Calculated properties

We ran r2SCAN+rVV10 with HSE06 band edges on monolayer SnSe2 on Cd(10-10) (remark: this method failed a lab check: a barrier's change between two contacts, against spectra) and found that its electron barrier is 0.022 eV and its hole barrier is 1.413 eV.